DFT results

Calculations on the reaction Ru(C6H6)(chd)* → Ru(cyclo[CCHCHCHCHCH])(chd)* + H* on Ru(0001) precovered with 10.1 H per nm² (1.59 nm² cell, chd: 1,3-cyclohexadiene) with harmonic transition-state theory on rev-vdW-DF2 (remark: this method missed its lab check on clean surfaces' barriers; the search may have missed a lower arrangement of the layer; may be too fast, as any rise to the separated fragments isn't counted) yield a log₁₀ of the forward rate constant kf (s⁻¹) at 200 °C of 6.5, a log₁₀ of the forward rate constant kf (s⁻¹) at 300 °C of 7.7 and a log₁₀ of the forward rate constant kf (s⁻¹) at 400 °C of 8.5. Calculations on the reaction MoO(PhMe)* → Mo(PhMe)* + O* on Mo(110) with harmonic transition-state theory on optB88-vdW//rev-vdW-DF2 (remark: the same calculation in rev-vdW-DF2 missed its lab check on barriers; the saddle has no imaginary mode on a rigid slab) yield a log₁₀ of the forward rate constant kf (s⁻¹) at 200 °C of 5.0, a log₁₀ of the forward rate constant kf (s⁻¹) at 300 °C of 6.4, a log₁₀ of the forward rate constant kf (s⁻¹) at 400 °C of 7.4 and a log10(k_rev/s⁻¹) at 300 °C, per site at unit coverages of 4.9. Calculations on the reaction Rh(acac)3* + H* → Rh(acac)2* + Hacac* on Rh(111) precovered with 5.1 H per nm² (1.57 nm² cell, Hacac: acetylacetone (enol), acac: acetylacetonate) with harmonic transition-state theory on rev-vdW-DF2 (remark: this method missed its lab check on clean surfaces' barriers; the barrier may be too low, as DFT didn't follow the whole path; DFT didn't follow the whole path; may be too fast, as any rise to the separated fragments isn't counted) yield a log10(kf/s⁻¹) at 200 °C, per site at unit coverages of -3.1, a log10(kf/s⁻¹) at 300 °C, per site at unit coverages of -0.1 and a log10(kf/s⁻¹) at 400 °C, per site at unit coverages of 2.0. With harmonic transition-state theory on optB88-vdW//rev-vdW-DF2, we obtain for the H-transfer step from adsorbed CH3CH2CH2CH to the Ir(211) surface, CH3CH2CH2CH* → CH3CH2CH2C* + H* (remark: the same calculation in rev-vdW-DF2 missed its lab check on barriers) a log₁₀ of the forward rate constant kf (s⁻¹) at 200 °C of 10.0, a log₁₀ of the forward rate constant kf (s⁻¹) at 300 °C of 10.6, a log₁₀ of the forward rate constant kf (s⁻¹) at 400 °C of 11.0 and a log10(k_rev/s⁻¹) at 300 °C, per site at unit coverages of 6.1. With harmonic transition-state theory on r2SCAN+rVV10//rev-vdW-DF2, we obtain for cyclo[C(CH)CHCHCHCH]* → CHCHCHCHCCH* on Si-terminated PtSi(011) (b < a < c) (remark: the same calculation in rev-vdW-DF2 missed its lab check on barriers) a log₁₀ of the forward rate constant kf (s⁻¹) at 200 °C of -4.4, a log₁₀ of the forward rate constant kf (s⁻¹) at 300 °C of -1.1, a log₁₀ of the forward rate constant kf (s⁻¹) at 400 °C of 1.1 and a log10 of the reverse rate coefficient in s⁻¹ at 300 °C of 0.7. With harmonic transition-state theory on rev-vdW-DF2, we obtain for HF_ads → F_ads + H_ads on the Si termination of C49-TiSi2(021) (unit cell with a < c < b) (remark: this method missed its lab check on barriers) a log₁₀ of the forward rate constant kf (s⁻¹) at 200 °C of 12.4, a log₁₀ of the forward rate constant kf (s⁻¹) at 300 °C of 12.2, a log₁₀ of the forward rate constant kf (s⁻¹) at 400 °C of 12.1, a log10(k_rev/s⁻¹) at 300 °C, per site at unit coverages of 0.2 and a base-10 logarithm of the reactive sticking coefficient at 300 °C of -0.2. With harmonic transition-state theory on rev-vdW-DF2, we obtain for the reaction TiCpCl* → Ti(Cp)* + Cl* on Al-terminated γ-TiAl(110) (remark: this method missed its lab check on barriers) a log₁₀ of the forward rate constant kf (s⁻¹) at 200 °C of 8.3, a log₁₀ of the forward rate constant kf (s⁻¹) at 300 °C of 9.1, a log₁₀ of the forward rate constant kf (s⁻¹) at 400 °C of 9.7 and a log10(k_rev/s⁻¹) at 300 °C, per site at unit coverages of 10.6.